Calculated properties

ωB97X-D3(BJ) predicts that gaseous Au(PF3)⁻ (singlet, anion of: (trifluorophosphine)gold) has an Au-P internuclear distance of 2.569 Å.